Calculated properties

Crystal & Space group & Case & Functional & Theoretical electronic band gap [eV] & experiment \\
\hline
ZrO2 & P42/nmc & +1% uniaxial strain along [001], other dimensions held & HSE06@PBE & 6.14 & unstrained ZrO2 (tetragonal, P42/nmc): band gap = 5.8 eV \\